We ran PBEsol on tetragonal In<sub>5</sub>PdCa (space group P4/mmm, No. 123) and found that its bulk modulus is 59 GPa.
When orthorhombic AlScMgO<sub>4</sub> (space group Imma, No. 74) is calculated with OFR2 (remark: doubtful: it includes the strain energy of another functional's geometry), the heat of formation is -3.16 eV per atom.
We ran mBEEF on orthorhombic InLaS<sub>3</sub> (space group Pnma, No. 62) and found that its hole effective mass (harmonic mean over directions) is 0.688 m₀.
When AlGa5Te6 (space group Cm) is calculated with LDA, the V/N is 29.2 Å³/atom.
We ran optPBE-vdW on trigonal Bi<sub>2</sub>STeBr<sub>2</sub> (space group P3m1, No. 156) and found that its wavenumber of the lowest-lying optical phonon at the Brillouin zone centre (negative if imaginary) is 16.51 cm^-1.
We ran r2SCAN on B8 aluminium arsenide ((0001) plane strained biaxially by +2.4%) and found that its unit-cell edge length a is 3.851 Å, its c is 5.833 Å, its mass density is 4.517 g cm⁻³, its mean NN distance is 2.659 Å, its smallest first-neighbour distance of aluminum is 2.659 Å and its longest Al–neighbour distance in the first coordination sphere is 2.659 Å. Measurements on unstrained AlAs (zincblende, F-43m) find a density of 3.76 g/cm³.
When InSb2O4Br (space group P4/mmm) is calculated with r2SCAN, the hole effective mass (harmonic mean over directions) is 0.768 m₀.
We ran r2SCAN on monoclinic SnInI<sub>2</sub>Br (space group Cm, No. 8) and found that its heat of formation is -0.74 eV per atom.
We ran vdW-DF2 on tetragonal ordered Ta<sub>4</sub>Al<sub>0.5</sub>Ga<sub>0.5</sub>Ge (space group P422, No. 89) and found that its density of states within about 0.4 eV of the Fermi energy is 0.663 states/eV per atom.
We ran SG4 on BeZnS2 (space group Pmc21) (remark: without LO-TO splitting) and found that its highest Γ-point phonon frequency is 588 cm^-1.
When cubic MgNaRb<sub>2</sub>F<sub>6</sub> (space group Fm-3m, No. 225) is calculated with PET-MAD-S 1.6 (machine-learned potential) (remark: without LO-TO splitting), the highest Γ-point phonon frequency is 431 cm^-1.
We ran AM05+SOC on cubic AlNiCrTi (space group F-43m, No. 216) (-1.2% uniaxial deformation along [001]) and found that its density of states within about 0.2 eV of the Fermi energy is 1.803 states/eV per atom, its largest atomic spin magnetic moment is 1.553 μB and its maximum absolute m<sub>orb</sub> over all atomic sites is 0.021 μB.
We ran HISS on trigonal Mo<sub>4</sub>NbW (space group P-3m1, No. 164) and found that its V/N is 15.8 Å³/atom.
When cubic ordered NaCl<sub>0.75</sub>Br<sub>0.25</sub> (space group Pm-3m, No. 221) is calculated with PBEsol, the mean electronic dielectric constant ε<sub>∞</sub> is 2.656, the polarization-averaged long-wavelength refractive index is 1.630 and the double refraction (n<sub>e</sub> − n<sub>o</sub>) is 0.000.
When tetragonal IrLiRb<sub>2</sub>Cl<sub>6</sub> (space group I4/m, No. 87) is calculated with HSE06 (remark: doubtful), the V/N is 24.8 Å³/atom.
When orthorhombic HgCd<sub>2</sub>SSe<sub>2</sub> (space group Cmc2<sub>1</sub>, No. 36) is calculated with r2SCAN, the wavenumber of the lowest-lying optical phonon at the Brillouin zone centre (negative if imaginary) is 27.16 cm^-1.
When Ga3Bi3Te4Se2 (space group P-1) is calculated with Hartree-Fock, the V/N is 39.7 Å³/atom.
When monoclinic HfCs<sub>2</sub>Br<sub>2</sub>I<sub>4</sub> (space group C2/m, No. 12) (keeping the Tl<sub>2</sub>HfBr<sub>2</sub>I<sub>4</sub> lattice) is calculated with PBEsol, the calculated band-gap energy is 1.97 eV.
We ran SCAN on B2NP (space group P3m1) (at 4 GPa) and found that its V/N is 8.6 Å³/atom.
When Ca4TaNbN6 (space group C2) is calculated with vdW-DF3-opt1, the V/N is 15.1 Å³/atom.
When TiVN (space group P4/nmm) is calculated with SCAN, the density of states within about 0.2 eV of the Fermi energy is 0.447 states/eV per atom.
We ran LDA on tetragonal Ag<sub>2</sub>SrP (space group I-4m2, No. 119) and found that its density of states within about 0.2 eV of the Fermi energy is 0.556 states/eV per atom and its average v<sub>F</sub> is 3.678 10⁵ m/s.
When monoclinic Al<sub>2</sub>Mg<sub>2</sub>CaN<sub>4</sub> (space group Cm, No. 8) is calculated with PBEsol (remark: without LO-TO splitting), the highest Γ-point phonon frequency is 773 cm^-1.
We ran LAK on tetragonal ZrSc<sub>4</sub>O<sub>4</sub> (space group I4/m, No. 87) and found that its density of states within about 0.2 eV of the Fermi energy is 0.419 states/eV per atom.